{"compound": "cubic GeTe", "space_group": "Fm-3m", "system": "(110) slab, GeTe termination above GeTe, from the bulk band edges", "method": "r²SCAN+rVV10", "electron affinity [eV]": 4.14, "observed": "GeTe (R3m): electron affinity 4.2 eV (2e+20 carriers per cm³, from Al-Al2O3-GeTe junction, tunnelling)"}
{"compound": "orthorhombic SrLaAuTe2S", "space_group": "Cmcm", "system": "(130) slab, Au termination above S, from the bulk band edges", "method": "r²SCAN+rVV10", "electron affinity [eV]": 3.43}
{"compound": "antiferrodistortive SrTiO3", "system": "(100) slab, O termination above SrTiO, from the bulk band edges", "method": "hybrid DFT (HSE06)", "electron affinity [eV]": 3.72, "observed": "SrTiO3 (Pm-3m): electron affinity 3.9 eV"}
{"compound": "triclinic MnAl2Se3S", "space_group": "P1", "system": "(001) slab, a half layer of Al termination above SeS, from the bulk band edges", "method": "DFT (r2SCAN)", "electron affinity [eV]": 4.68}